First-principles data

At the r2SCAN+rVV10 level, a free-standing (-111) slab of monoclinic (P21/c) ZrO2 with 5 cation layers (p(2×1) cell, clean slab) (remark: not checked against measurements) shows a σ_surf along the 13.52 Å cell vector (tension-positive convention) of 3.62 N/m, a diagonal component of the surface stress tensor perpendicular to the 13.52 Å lattice vector (tension taken as positive) of 2.20 N/m and an absolute off-diagonal component of the surface stress tensor, with one axis along the 13.52 Å cell edge of 0.17 N/m.